- CF2 adsorbed on α-cristobalite SiO2(101) with 4.9 single silanols per nm², coverage 0.61 per nm², intact: r2SCAN+rVV10 (remark: at best metastable, as a reacted form is lower in r2SCAN+rVV10) shortest nonbonded distance from adsorbate C to surface H 2.02 Å, largest change in C-F bond length on adsorption -0.012 Å